{"compound": "amorphous ternary oxide containing indium and gallium in a mole ratio of 2 to 1", "system": "In atom (with a share of the trapped electrons; neighbours O at 2.19, 2.22, 2.28 and 2.42 Å; nearest metal Ga at 2.94 Å; 1.74 Å from the defect) at an O vacancy (charge 0; the missing O was bonded to 3 In; nearest metals In at 1.7 Å, In at 2.0 Å, In at 2.2 Å, In at 3.2 Å and In at 3.3 Å)", "method": "r²SCAN", "remark": "not checked against measurements; a learned potential made the glass; with the core hole its sign may differ", "initial-state contribution to the In 1s binding energy shift from the average over In atoms in the defect-free film [eV]": 0.65, "initial-state chemical shift of the In 1s XPS binding energy from the same atom's defect-free value [eV]": 0.69}
{"compound": "In-Ga-Zn oxide (amorphous, 3:1:2 metal atomic ratio)", "system": "In atom (bonded to 7 O; to 5 O without the defect; 2.85 Å from the defect) at interstitial H (charge +1; as a hydroxyl; nearest metals Zn at 2.5 Å, In at 2.5 Å, In at 2.8 Å, In at 2.9 Å and Ga at 2.9 Å)", "method": "r²SCAN", "remark": "not checked against measurements; a learned potential made the glass; without the cell's charged background, about 0.2 eV higher per unit of positive charge; with the core hole its sign may differ", "initial-state contribution to the In 1s binding energy shift from the average over In atoms in the defect-free film [eV]": 0.37, "initial-state chemical shift of the In 1s XPS binding energy from the same atom's defect-free value [eV]": 0.17}
{"compound": "In-Ga-Zn oxide (amorphous, 4:1:1 metal atomic ratio)", "system": "In atom (bonded to 5 O; 3.89 Å from the defect) at an O vacancy holding one H (charge -1; as H on metal; the missing O was bonded to 4 In; nearest metals In at 1.9 Å, In at 1.9 Å, In at 2.2 Å, In at 2.7 Å and In at 3.9 Å)", "method": "r²SCAN", "remark": "not checked against measurements; a learned potential made the glass; it may ionize in a larger cell; metals trap two of the electrons, and in HSE06 such forms are almost never as stable as charge +1; without the cell's charged background, about 0.2 eV higher per unit of positive charge; with the core hole its sign may differ", "initial-state contribution to the In 1s binding energy shift from the average over In atoms in the defect-free film [eV]": 0.28, "initial-state chemical shift of the In 1s XPS binding energy from the same atom's defect-free value [eV]": 0.03}
{"compound": "In-Ga-Zn oxide (amorphous, 3:2:1 metal atomic ratio)", "system": "In atom (neighbours O at 2.16, 2.20, 2.23, 2.27 and 2.29 Å; H at 1.84 Å; nearest metal Ga at 3.13 Å; 1.84 Å from the defect) at interstitial H (charge -1; as H on metal; nearest metals In at 1.8 Å, In at 1.9 Å, Ga at 2.9 Å, Ga at 3.0 Å and Ga at 3.1 Å)", "method": "r²SCAN", "remark": "not checked against measurements; a learned potential made the glass; usually not the lowest form at this charge; includes a lasting rearrangement of the glass; without the cell's charged background, about 0.2 eV higher per unit of positive charge; with the core hole its sign may differ", "initial-state contribution to the In 1s binding energy shift from the average over In atoms in the defect-free film [eV]": 0.41, "initial-state chemical shift of the In 1s XPS binding energy from the same atom's defect-free value [eV]": 0.07}